formula	symmetry	case	method	remark	result	expt.
trigonal Fe2Co2NiPd	P3m1	2/2 superlattice	DFT-PBEsol	-	formation energy 0.10 eV per atom	-
tetragonal ZrNbC2	P4/mmm	-	DFT-PBE	-	density 7.147 g/cm³; mean distance to the nearest neighbour 2.290 Å; lattice constant a 3.250 Å; lattice constant c 4.580 Å; mean distance from C to its 6 nearest neighbours 2.295 Å	-
VPO3	-	two-dimensional (2D) nanosheet	DFT-HSE06	doubtful: a missing or small moment may come from starting with too little spin, or none	ionization energy 5.71 eV	-
zinc-blende GaSb	F-43m	-	B3LYP	-	theoretical band gap 0.99 eV	band gap 0.7 eV (ZnS type, 298 K)
orthorhombic Y2Ir2MgAl	Pmma	2/2 superlattice	DFT-PBE	-	formation energy -0.64 eV per atom	-
rhombohedral MgZnSnSiO6	R3	1/1 superlattice	DFT-PBE	-	electron effective mass 0.31 electron masses	-
CaCl2	-	sheet, two layers, parallel, Cl over Cl	DFT-PBE	-	theoretical band gap 5.62 eV	-
tetragonal ZrNbN2	P4/mmm	-	DFT-PBE	-	lattice constant a 3.184 Å; lattice constant c 4.515 Å; density 7.696 g/cm³; mean distance to the nearest neighbour 2.251 Å; mean distance from N to its 6 nearest neighbours 2.253 Å	-
tetragonal ordered AlP0.5As0.5	P-4m2	-	MACE-MPA-0 (machine-learned potential)	-	volume 21.9 Å³ per atom	-
CoNi2Cu	P3m1	-	PET-OMat-S (machine-learned potential)	-	bulk modulus 187 GPa	-
Al2SbAs	P-4m2	2 + 2 superlattice	DFT-PBEsol	-	theoretical band gap 1.02 eV	-
Cd2ZnHgS2Se2	Pm	1 + 1 superlattice	DFT-PBE	-	formation energy -0.53 eV per atom	-